crystal & symmetry & case & method & remark & principal ⁹⁵Mo hyperfine value (smallest in size) [MHz] & principal ⁹⁵Mo hyperfine value (middle in size) [MHz] & principal ⁹⁵Mo hyperfine value (largest in size) [MHz] & core-polarization part of the isotropic ⁹⁵Mo hyperfine coupling [MHz] \\
\hline
tetragonal SrTiO3 & I4/mcm & Mo on Ti's site, charge -1, spin 3/2, about C4h symmetry, nucleus: Mo with 6 O at 2.02 Å, part of the defect and with the most spin & HSE & transition-metal guests' couplings missed their lab check; some of the distortion may be the host's own; the orbital term is left out, and may be large & 73.7 & 73.7 & 73.9 & 13.5 \\
α-aluminum(III) oxide & R3̄c & molybdenum interstitial, charge +1, spin 1/2, about Ci symmetry, nucleus: Mo with 6 O at 2.12 to 2.14 Å and 2 Al at 2.26 Å, part of the defect and with the most spin & HSE & transition-metal guests' couplings missed their lab check; the orbital term is left out, and may be large & 55.1 & 105 & 143 & 14.1 \\